Al1 Cs1 F4 (P6̄2m, hexagonal) by r2SCAN => per-axis rms displacement of Cs atoms from equilibrium at 298 K 0.140 Å, per-axis rms displacement of Al atoms from equilibrium at 298 K 0.082 Å, per-axis rms displacement of F atoms from equilibrium at 298 K 0.118 Å
CsAgF3 (I4/mcm) by r2SCAN => per-axis rms displacement of Cs atoms from equilibrium at 298 K 0.126 Å, per-axis rms displacement of Ag atoms from equilibrium at 298 K 0.095 Å, per-axis rms displacement of F atoms from equilibrium at 298 K 0.137 Å